Calculations on an Al substitutional on Si neighboring an Al substitutional on Si in 4H-silicon carbide [No. 186] (lowest formation energy configuration for each q) with DFT-r2SCAN (remark: the pair may not be bound; its two charges lie on unlike sites or axes; not checked against measurements) yield a transition level above valence band (-1/-2) of 0.66 eV, a pressure coefficient of the transition level's height above the valence band (-1/-2) of 2 meV/GPa and a pressure coefficient of the transition level's depth below the conduction band (-1/-2) of 0 meV/GPa.
Calculations on a P antisite on the Ga site in zinc-blende gallium phosphide (net magnetization 0 μB (q = 0), 1 μB (q = -1)) with DFT-r2SCAN (remark: this method missed its lab check) yield a transition level above valence band (0/-1) of 1.60 eV and a transition level below conduction band (0/-1) of 0.25 eV.
With DFT-r2SCAN, we obtain for a Li substitutional on Ga neighboring a Zn substitutional on Ga in β-gallium oxide [No. 12] (lowest formation energy configuration for each q) (remark: not checked against measurements) a transition level above valence band (0/-1) of 0.91 eV, a pressure coefficient of the transition level's height above the valence band (0/-1) of -3 meV/GPa and a pressure coefficient of the transition level's depth below the conduction band (0/-1) of 48 meV/GPa.
With DFT-HSE06, we obtain for an O vacancy defect neighboring a H interstitial defect in baddeleyite-type hafnium oxide (O site type: 3 × Hf at mean 2.08 Å, spin polarization 1 μB at q = +2 and 0 μB at q = +1, metastable minimum used for q = +1) (remark: one charge is never the lowest (negative U); the pair isn't bound at some charges) a transition level above valence band (+2/+1) of 3.99 eV and a transition level below conduction band (+2/+1) of 1.73 eV.
Calculations on a Si substitutional on As neighboring an As vacancy defect in zinc-blende gallium arsenide [No. 216] (total magnetic moment 1 μB for q = -1 and 0 μB for q = -2, metastable configuration at q = -1) with DFT-HSE06 (remark: one charge is never the lowest (negative U); the pair isn't bound at some charges) yield a transition level above valence band (-1/-2) of 0.94 eV and a transition level below conduction band (-1/-2) of 0.41 eV.
With DD-r2SCAN, we obtain for a B substitutional on Ga neighboring a Ca substitutional on Ga in hexagonal gallium nitride (lowest formation energy configuration for each q) (remark: not checked against measurements) a transition level above valence band (0/-1) of 1.37 eV, a pressure coefficient of the transition level's height above the valence band (0/-1) of -17 meV/GPa and a pressure coefficient of the transition level's depth below the conduction band (0/-1) of 55 meV/GPa.
Calculations on adjacent nitrogen substituents on two tellurium sites of the same plane in free-standing monolayer 2H-MoTe2 with r2SCAN+rVV10+SOC (remark: such values missed their lab check) yield a transition level above valence band (+1/0) of -0.24 eV, a transition level below conduction band (+1/0) of 1.28 eV, a transition level relative to the vacuum level (+1/0) of -5.19 eV, a transition level above valence band (0/-1) of 0.67 eV, a transition level below conduction band (0/-1) of 0.37 eV and a transition level relative to the vacuum level (0/-1) of -4.28 eV.
Calculations on Nb on Zr's site next to Sr on Zr's site in monoclinic ZrO2 [P21/c] (in its lowest form at each charge) with DFT-HSE06 (remark: its two charges lie on unlike sites or axes; not checked against measurements) yield a transition level above valence band (-1/-2) of 4.25 eV, a pressure coefficient of the transition level's height above the valence band (-1/-2) of 7 meV/GPa and a pressure coefficient of the transition level's depth below the conduction band (-1/-2) of -10 meV/GPa.
Calculations on the Si_B–H_ad complex in free-standing monolayer h-BN with DFT-HSE06 (remark: the carrier is lower when delocalised; such values missed their lab check) yield a transition level above valence band (+1/0) of -1.18 eV and a transition level relative to the vacuum level (+1/0) of -7.75 eV.
With DFT-r2SCAN, we obtain for a N substitutional on O neighboring a F interstitial defect in α-quartz silica (net magnetization 0 μB (q = 0), 1 μB (q = -1)) (remark: this method missed its lab check) a transition level above valence band (0/-1) of 3.45 eV and a transition level below conduction band (0/-1) of 3.16 eV.
Calculations on B on Be's site next to a vacancy of Be in wurtzite BeO [P63mc] (in its lowest form at each charge) with DFT-r2SCAN (remark: its two charges lie on unlike sites or axes; not checked against measurements) yield a transition level above valence band (+1/0) of 0.58 eV, a pressure coefficient of the transition level's height above the valence band (+1/0) of 0 meV/GPa and a pressure coefficient of the transition level's depth below the conduction band (+1/0) of 50 meV/GPa.